Relaxed structures from a DFT study of Pt(MeCp)Me3 adsorbed on hydroxylated monoclinic HfO2(001), with 7.6 bridging OH per nm²

They can include metastable forms and reference structures, such as a clean host or a free molecule. Learned potentials proposed many of the starting structures, and made any amorphous part.

A slab (C9H32Hf32O72Pt), relaxed in r2SCAN+rVV10 with the first 36 atoms held:
146
Lattice="10.179 0 0 0 10.3684 0 0 0 32" pbc="T T F"
H 3.292 1.962 5
H 8.381 1.962 5.001
H 3.289 7.146 5
H 8.379 7.145 5
O 3.831 1.323 5.473
O 8.92 1.323 5.473
O 3.829 6.508 5.472
O 8.919 6.507 5.472
H 0.565 0.193 5.641
H 5.654 0.192 5.641
H 0.564 5.377 5.64
H 5.653 5.374 5.643
O 4.339 3.885 5.775
O 9.429 3.885 5.775
O 4.34 9.069 5.774
O 9.429 9.069 5.774
O 1.188 0.791 6.1
O 6.277 0.791 6.099
O 1.187 5.975 6.099
O 6.276 5.973 6.1
Hf 2.993 4.966 6.691
Hf 8.083 4.966 6.691
Hf 2.994 10.15 6.691
Hf 8.083 10.15 6.691
Hf 5.069 2.405 6.925
Hf 10.159 2.406 6.925
Hf 5.069 7.59 6.924
Hf 10.158 7.59 6.924
O 1.733 3.438 7.218
O 6.823 3.437 7.218
O 1.733 8.621 7.218
O 6.823 8.621 7.218
O 3.591 1.225 8.029
O 8.681 1.225 8.029
O 3.591 6.409 8.028
O 8.681 6.409 8.028
O 4.035 3.887 8.313
O 9.122 3.886 8.315
O 4.034 9.072 8.311
O 9.124 9.072 8.31
O 0.816 1.644 8.834
O 5.903 1.644 8.835
O 0.815 6.827 8.834
O 5.905 6.827 8.835
Hf 2.464 2.771 9.203
Hf 7.55 2.772 9.204
Hf 2.462 7.956 9.201
Hf 7.553 7.956 9.202
Hf 4.697 0.218 9.655
Hf 9.789 0.218 9.655
Hf 4.703 5.401 9.656
Hf 9.789 5.402 9.655
O 1.298 4.256 9.946
O 1.297 9.445 9.945
O 6.387 9.446 9.942
O 6.389 4.257 9.954
O 3.129 1.328 10.599
O 8.218 1.328 10.599
O 3.132 6.511 10.596
O 8.219 6.51 10.597
O 3.626 3.838 10.88
O 8.711 3.841 10.888
O 3.619 9.025 10.875
O 8.712 9.022 10.868
O 0.359 0.906 11.536
O 5.452 0.906 11.533
O 0.365 6.087 11.526
O 5.452 6.085 11.536
Hf 2.054 4.943 11.819
Hf 7.148 4.95 11.83
Hf 2.054 10.133 11.82
Hf 7.147 10.137 11.813
Hf 4.292 2.4 12.277
Hf 9.376 2.403 12.28
Hf 4.278 7.58 12.266
Hf 9.382 7.581 12.266
O 0.861 3.505 12.627
O 5.96 3.503 12.635
O 0.862 8.69 12.618
O 5.944 8.692 12.61
O 2.717 1.277 13.173
O 7.799 1.289 13.177
O 2.7 6.459 13.168
O 7.807 6.474 13.171
O 3.173 3.939 13.44
O 3.17 9.126 13.441
O 8.26 9.142 13.418
O 8.27 3.964 13.471
O 4.984 6.944 14.248
O 5.008 1.751 14.282
O 10.088 1.757 14.271
O 10.086 6.937 14.256
Hf 1.679 2.758 14.542
Hf 1.676 7.941 14.543
Hf 6.76 7.933 14.506
Hf 6.77 2.764 14.558
Hf 3.744 0.21 14.793
Hf 8.846 0.205 14.779
Hf 3.743 5.397 14.787
Hf 8.827 5.418 14.835
O 0.476 4.373 15.333
O 5.563 4.4 15.335
O 0.505 9.601 15.302
O 5.563 9.572 15.343
O 2.402 1.296 15.723
O 7.497 1.277 15.729
H 6.194 5.073 15.692
O 7.356 6.417 15.684
O 2.421 6.493 15.722
H 6.207 10.21 15.721
H 1.115 10.208 15.769
H 1.071 4.947 15.853
O 8.042 8.971 15.909
O 8.007 3.839 16.033
O 2.91 3.853 16.003
O 2.917 9.037 16.007
H 8.587 3.179 16.42
H 3.453 8.373 16.449
H 3.45 3.202 16.457
H 8.301 8.536 16.73
H 9.79 7.097 16.761
H 6.262 7.874 17.531
H 9.267 5.578 17.584
C 9.807 6.524 17.694
H 0.67 6.321 17.941
H 6.954 0.116 18.12
H 0.71 8.892 18.054
H 9.438 9.921 18.111
C 6.594 7.754 18.548
C 10.04 9.195 18.667
H 6.673 5.528 18.789
C 6.785 6.507 19.23
Pt 8.838 7.593 19.178
C 6.737 10.268 19.168
H 5.72 0.244 19.375
C 6.855 8.812 19.463
H 0.228 9.668 19.579
H 7.418 0.486 19.787
H 1.208 7.357 19.909
C 0.266 7.034 20.348
H 0.27 5.948 20.451
C 7.168 6.795 20.559
C 7.235 8.222 20.706
H 7.4 6.07 21.325
H 0.15 7.498 21.329
H 7.482 8.76 21.609

A slab (C9H32Hf32O72Pt), relaxed in r2SCAN+rVV10 with the first 36 atoms held:
146
Lattice="10.179 0 0 0 10.3684 0 0 0 32" pbc="T T F"
H 3.292 1.962 5
H 8.381 1.962 5.001
H 3.289 7.146 5
H 8.379 7.145 5
O 3.831 1.323 5.473
O 8.92 1.323 5.473
O 3.829 6.508 5.472
O 8.919 6.507 5.472
H 0.565 0.193 5.641
H 5.654 0.192 5.641
H 0.564 5.377 5.64
H 5.653 5.374 5.643
O 4.339 3.885 5.775
O 9.429 3.885 5.775
O 4.34 9.069 5.774
O 9.429 9.069 5.774
O 1.188 0.791 6.1
O 6.277 0.791 6.099
O 1.187 5.975 6.099
O 6.276 5.973 6.1
Hf 2.993 4.966 6.691
Hf 8.083 4.966 6.691
Hf 2.994 10.15 6.691
Hf 8.083 10.15 6.691
Hf 5.069 2.405 6.925
Hf 10.159 2.406 6.925
Hf 5.069 7.59 6.924
Hf 10.158 7.59 6.924
O 1.733 3.438 7.218
O 6.823 3.437 7.218
O 1.733 8.621 7.218
O 6.823 8.621 7.218
O 3.591 1.225 8.029
O 8.681 1.225 8.029
O 3.591 6.409 8.028
O 8.681 6.409 8.028
O 4.034 3.888 8.312
O 9.124 3.888 8.312
O 4.033 9.071 8.312
O 9.124 9.072 8.312
O 0.815 1.643 8.835
O 5.903 1.645 8.836
O 0.814 6.828 8.835
O 5.902 6.83 8.838
Hf 2.463 2.772 9.203
Hf 7.552 2.773 9.202
Hf 2.462 7.955 9.203
Hf 7.553 7.955 9.202
Hf 4.7 0.216 9.655
Hf 9.789 0.217 9.655
Hf 4.699 5.402 9.656
Hf 9.789 5.401 9.656
O 1.299 4.26 9.947
O 6.39 4.265 9.942
O 1.298 9.442 9.948
O 6.389 9.443 9.944
O 3.129 1.326 10.597
O 8.22 1.327 10.595
O 3.129 6.512 10.597
O 8.219 6.511 10.599
O 3.623 3.838 10.876
O 8.713 3.84 10.876
O 3.622 9.023 10.879
O 8.714 9.021 10.877
O 0.361 0.902 11.534
O 5.449 0.895 11.531
O 0.362 6.086 11.536
O 5.446 6.082 11.543
Hf 2.059 4.949 11.82
Hf 7.144 4.947 11.82
Hf 2.054 10.133 11.821
Hf 7.146 10.131 11.817
Hf 4.29 2.396 12.268
Hf 9.377 2.401 12.271
Hf 4.288 7.589 12.275
Hf 9.375 7.581 12.275
O 0.868 3.504 12.623
O 5.964 3.484 12.602
O 0.861 8.688 12.627
O 5.952 8.691 12.624
O 2.712 1.286 13.171
O 7.802 1.278 13.165
O 2.714 6.466 13.171
O 7.796 6.465 13.174
O 3.186 3.948 13.441
O 8.265 3.946 13.438
O 3.17 9.14 13.444
O 8.261 9.128 13.439
O 4.996 1.754 14.266
O 10.083 1.763 14.264
O 10.086 6.938 14.276
O 4.983 6.976 14.284
Hf 1.681 2.753 14.533
Hf 6.766 2.757 14.532
Hf 1.673 7.948 14.548
Hf 6.763 7.953 14.548
Hf 3.737 0.217 14.8
Hf 8.841 0.211 14.785
Hf 3.751 5.404 14.785
Hf 8.825 5.398 14.795
O 5.616 4.442 15.244
O 0.463 4.389 15.338
O 0.482 9.584 15.335
O 5.573 9.596 15.338
O 2.31 1.232 15.7
O 7.493 1.289 15.712
H 1.097 5.043 15.706
H 6.218 5.067 15.704
O 2.374 6.466 15.711
O 7.476 6.479 15.723
H 1.114 10.24 15.716
H 6.198 10.222 15.759
O 2.964 3.8 15.919
O 8.001 3.841 16.003
O 2.937 9.021 16.005
O 8.011 9.035 15.998
H 8.569 3.19 16.424
H 3.503 8.374 16.434
H 8.548 8.386 16.459
H 2.843 3.788 16.88
H 4.821 2.196 16.955
H 4.841 4.794 17.65
H 5.706 0.993 17.918
C 5.278 2 17.929
H 3.678 6.14 17.871
H 2.392 1.549 17.968
H 6.107 2.698 18.053
H 0.867 4.189 18.08
H 1.61 5.804 18.058
C 4.283 5.387 18.38
C 1.381 4.941 18.684
C 2.873 1.871 18.882
C 4.264 2.13 19.011
H 4.997 5.889 19.035
Pt 3.098 4.099 19.484
H 0.721 5.248 19.497
C 2.263 2.055 20.169
H 2.807 6.634 20.235
H 1.218 1.917 20.403
C 4.517 2.496 20.374
H 5.483 2.733 20.793
C 2.991 5.707 20.777
C 3.28 2.426 21.082
H 3.936 5.787 21.316
H 2.176 5.535 21.482
H 3.137 2.657 22.127

A slab (C9H32Hf32O72Pt), relaxed in r2SCAN+rVV10 with the first 36 atoms held:
146
Lattice="10.179 0 0 0 10.3684 0 0 0 32" pbc="T T F"
H 3.292 1.962 5
H 8.381 1.962 5.001
H 3.289 7.146 5
H 8.379 7.145 5
O 3.831 1.323 5.473
O 8.92 1.323 5.473
O 3.829 6.508 5.472
O 8.919 6.507 5.472
H 0.565 0.193 5.641
H 5.654 0.192 5.641
H 0.564 5.377 5.64
H 5.653 5.374 5.643
O 4.339 3.885 5.775
O 9.429 3.885 5.775
O 4.34 9.069 5.774
O 9.429 9.069 5.774
O 1.188 0.791 6.1
O 6.277 0.791 6.099
O 1.187 5.975 6.099
O 6.276 5.973 6.1
Hf 2.993 4.966 6.691
Hf 8.083 4.966 6.691
Hf 2.994 10.15 6.691
Hf 8.083 10.15 6.691
Hf 5.069 2.405 6.925
Hf 10.159 2.406 6.925
Hf 5.069 7.59 6.924
Hf 10.158 7.59 6.924
O 1.733 3.438 7.218
O 6.823 3.437 7.218
O 1.733 8.621 7.218
O 6.823 8.621 7.218
O 3.591 1.225 8.029
O 8.681 1.225 8.029
O 3.591 6.409 8.028
O 8.681 6.409 8.028
O 4.035 3.887 8.313
O 9.122 3.886 8.315
O 4.034 9.072 8.311
O 9.124 9.072 8.309
O 0.816 1.643 8.834
O 5.903 1.644 8.835
O 0.815 6.826 8.833
O 5.905 6.827 8.835
Hf 2.464 2.77 9.203
Hf 7.55 2.772 9.204
Hf 2.462 7.956 9.201
Hf 7.553 7.956 9.202
Hf 4.697 0.218 9.656
Hf 9.788 0.218 9.655
Hf 4.702 5.401 9.656
Hf 9.789 5.401 9.655
O 1.297 4.255 9.946
O 1.297 9.444 9.945
O 6.387 9.446 9.942
O 6.388 4.256 9.954
O 3.129 1.328 10.599
O 8.217 1.328 10.599
O 3.132 6.511 10.596
O 8.219 6.509 10.597
O 3.625 3.837 10.88
O 8.711 3.84 10.888
O 3.619 9.025 10.875
O 8.712 9.022 10.868
O 0.358 0.906 11.536
O 5.451 0.905 11.533
O 0.365 6.087 11.525
O 5.452 6.084 11.536
Hf 2.053 4.943 11.819
Hf 7.148 4.949 11.83
Hf 2.053 10.133 11.82
Hf 7.147 10.137 11.813
Hf 4.292 2.4 12.277
Hf 9.375 2.402 12.28
Hf 4.277 7.579 12.266
Hf 9.382 7.58 12.265
O 0.861 3.506 12.628
O 5.96 3.502 12.635
O 0.862 8.689 12.618
O 5.945 8.691 12.609
O 2.716 1.277 13.173
O 7.798 1.288 13.177
O 2.699 6.458 13.167
O 7.808 6.474 13.17
O 3.173 3.939 13.44
O 3.17 9.125 13.441
O 8.26 9.142 13.418
O 8.269 3.963 13.47
O 4.984 6.943 14.248
O 5.007 1.75 14.283
O 10.087 1.757 14.272
O 10.086 6.936 14.255
Hf 1.678 2.758 14.543
Hf 1.675 7.94 14.543
Hf 6.76 7.932 14.504
Hf 6.769 2.763 14.559
Hf 3.743 0.209 14.793
Hf 8.845 0.204 14.78
Hf 3.743 5.396 14.787
Hf 8.827 5.416 14.834
O 0.477 4.374 15.335
O 5.563 4.399 15.335
O 0.504 9.601 15.302
O 5.562 9.57 15.342
O 2.4 1.295 15.723
O 7.496 1.277 15.73
H 6.194 5.072 15.691
O 7.355 6.413 15.681
O 2.42 6.491 15.722
H 6.205 10.208 15.719
H 1.115 10.209 15.768
H 1.072 4.949 15.852
O 8.041 8.968 15.905
O 8.007 3.839 16.034
O 2.911 3.852 16.002
O 2.916 9.036 16.008
H 8.588 3.178 16.421
H 3.451 3.201 16.457
H 3.452 8.373 16.45
H 8.281 8.546 16.739
H 9.779 7.119 16.765
H 6.236 7.814 17.505
H 9.29 5.591 17.589
C 9.806 6.55 17.699
H 0.672 6.373 17.953
H 6.886 0.08 18.115
H 0.646 8.946 18.058
H 9.354 9.947 18.125
C 6.561 7.703 18.526
C 9.97 9.229 18.674
H 6.697 5.48 18.762
C 6.779 6.46 19.207
Pt 8.802 7.598 19.175
C 6.63 10.219 19.151
H 5.593 0.158 19.314
C 6.784 8.766 19.445
H 0.151 9.702 19.589
H 7.262 0.455 19.802
H 1.171 7.422 19.924
C 0.234 7.08 20.358
H 0.262 5.995 20.465
C 7.14 6.755 20.54
C 7.167 8.183 20.691
H 7.384 6.035 21.306
H 0.101 7.544 21.336
H 7.39 8.726 21.596

A slab (C9H32Hf32O72Pt), relaxed in r2SCAN+rVV10 with the first 36 atoms held:
146
Lattice="10.179 0 0 0 10.3684 0 0 0 32" pbc="T T F"
H 3.292 1.962 5
H 8.381 1.962 5.001
H 3.289 7.146 5
H 8.379 7.145 5
O 3.831 1.323 5.473
O 8.92 1.323 5.473
O 3.829 6.508 5.472
O 8.919 6.507 5.472
H 0.565 0.193 5.641
H 5.654 0.192 5.641
H 0.564 5.377 5.64
H 5.653 5.374 5.643
O 4.339 3.885 5.775
O 9.429 3.885 5.775
O 4.34 9.069 5.774
O 9.429 9.069 5.774
O 1.188 0.791 6.1
O 6.277 0.791 6.099
O 1.187 5.975 6.099
O 6.276 5.973 6.1
Hf 2.993 4.966 6.691
Hf 8.083 4.966 6.691
Hf 2.994 10.15 6.691
Hf 8.083 10.15 6.691
Hf 5.069 2.405 6.925
Hf 10.159 2.406 6.925
Hf 5.069 7.59 6.924
Hf 10.158 7.59 6.924
O 1.733 3.438 7.218
O 6.823 3.437 7.218
O 1.733 8.621 7.218
O 6.823 8.621 7.218
O 3.591 1.225 8.029
O 8.681 1.225 8.029
O 3.591 6.409 8.028
O 8.681 6.409 8.028
O 4.034 3.887 8.313
O 9.122 3.886 8.314
O 4.034 9.072 8.312
O 9.125 9.072 8.309
O 0.815 1.645 8.836
O 5.904 1.643 8.835
O 0.814 6.828 8.835
O 5.905 6.827 8.835
Hf 2.464 2.771 9.204
Hf 7.551 2.771 9.203
Hf 2.462 7.957 9.202
Hf 7.553 7.956 9.201
Hf 4.698 0.218 9.656
Hf 9.789 0.217 9.655
Hf 4.7 5.402 9.655
Hf 9.789 5.401 9.655
O 1.298 4.256 9.947
O 1.3 9.448 9.944
O 6.387 9.444 9.943
O 6.386 4.256 9.952
O 3.128 1.327 10.6
O 8.219 1.327 10.598
O 3.131 6.512 10.596
O 8.219 6.509 10.596
O 3.625 3.837 10.88
O 8.711 3.839 10.883
O 3.621 9.025 10.877
O 8.713 9.021 10.866
O 0.357 0.902 11.542
O 5.451 0.905 11.534
O 0.363 6.083 11.528
O 5.451 6.086 11.534
Hf 2.056 4.946 11.82
Hf 7.144 4.948 11.824
Hf 2.054 10.132 11.823
Hf 7.148 10.136 11.813
Hf 4.288 2.398 12.278
Hf 9.378 2.405 12.278
Hf 4.282 7.582 12.271
Hf 9.382 7.582 12.264
O 0.861 3.51 12.63
O 5.953 3.504 12.635
O 0.87 8.676 12.61
O 5.949 8.691 12.616
O 2.712 1.278 13.176
O 7.8 1.288 13.174
O 2.707 6.46 13.169
O 7.805 6.472 13.168
O 3.172 3.941 13.442
O 3.172 9.126 13.444
O 8.267 9.142 13.414
O 8.262 3.958 13.454
O 5.004 1.748 14.283
O 10.079 1.781 14.28
O 4.994 6.941 14.257
O 10.085 6.936 14.26
Hf 1.677 2.767 14.549
Hf 1.67 7.94 14.546
Hf 6.772 7.931 14.512
Hf 6.767 2.761 14.556
Hf 3.741 0.208 14.797
Hf 8.845 0.212 14.775
Hf 3.75 5.396 14.788
Hf 8.829 5.405 14.811
O 0.48 4.398 15.349
O 5.571 4.397 15.34
O 0.52 9.626 15.264
O 5.561 9.568 15.346
O 2.393 1.293 15.724
O 7.481 1.274 15.725
H 6.202 5.058 15.715
O 7.392 6.417 15.695
O 2.414 6.482 15.718
H 6.208 10.216 15.702
H 1.128 10.253 15.711
H 1.091 5.001 15.818
O 8.06 8.973 15.882
O 2.92 3.849 16.001
O 8.022 3.836 16.018
O 2.914 9.032 16.013
H 8.6 3.183 16.422
H 3.458 8.369 16.447
H 3.46 3.201 16.458
H 8.238 8.668 16.783
H 9.48 6.99 17.027
H 0.749 7.837 17.627
H 6.289 7.846 17.564
H 8.849 0.175 17.925
C 10.065 7.239 17.918
H 0.34 9.907 17.981
H 6.479 0.262 18.081
H 0.236 6.321 18.392
C 6.628 7.859 18.586
C 9.6 10.05 18.55
H 7.216 5.729 18.931
H 5.071 0.052 19.126
C 6.163 10.362 19.091
Pt 8.828 8.255 19.228
C 7.091 6.725 19.329
H 9.813 0.32 19.409
C 6.614 8.989 19.457
H 6.562 0.738 19.78
H 1.212 8.601 19.856
C 0.343 8.255 20.413
C 7.369 7.151 20.648
C 7.088 8.557 20.729
H 0.526 7.241 20.769
H 0.172 8.919 21.262
H 7.745 6.534 21.449
H 7.184 9.177 21.607
